DFT results

gas-phase reaction Ir(thd)(chd) → Ir(thd) + chd, chd: 1,3-cyclohexadiene, thd: 2,2,6,6-tetramethyl-3,5-heptanedionato by PBE0-D3(BJ) → smallest Ir-C interatomic distance to the leaving ligand in the reactant 2.069 Å, longest Ir-C contact to the leaving ligand before dissociation, in the reactant 2.103 Å, total Mayer-Wiberg bond order to the leaving ligand 2.20, sum of Bader atomic charges over the leaving ligand in the reactant -0.15 e, electronic dissociation energy to frozen fragments 640 kJ/mol
gas-phase reaction Ir(allyl)(CO)3 → Ir(CO)3 + allyl by PBE0-D3(BJ) → smallest Ir-C interatomic distance to the leaving ligand in the reactant 2.139 Å, longest Ir-C contact to the leaving ligand before dissociation, in the reactant 2.202 Å, total Mayer-Wiberg bond order to the leaving ligand 1.22, sum of Bader atomic charges over the leaving ligand in the reactant -0.14 e, electronic dissociation energy to frozen fragments 436 kJ/mol